[r2SCAN+rVV10] Q³ α-cristobalite SiO2(101) surface (4.9 SiOH nm⁻²), band of the Hf-N stretch of NH2 bonded to Hf (mixed with the rock of NH2 bonded to Hf; one mode per cell) at the reacting site after the step O-HfI3* + NH3 → O-HfI2(NH2)* + HI (earlier: HfI4 binds at O-H and loses I as HI), 1.6 nm² surface cell (remark: not checked against measurements; the product may have lower forms): infrared intensity I⊥ (per cell, field perpendicular to the surface plane) = 0.1 km/mol
[GGA-PBEsol] otherwise H-passivated (110) surface of Si, band of the antisymmetric Si-H stretch of SiH3 bonded to Ge (one mode per cell) at the reacting site after the step Si2H6(g) → SiH3* + SiH3* (at two bonded surface atoms (bare Si and bare Ge)), 1.3 nm² surface cell (remark: not checked against measurements; the product may have lower forms): infrared intensity I⊥ (per cell, field perpendicular to the surface plane) = 1.8 km/mol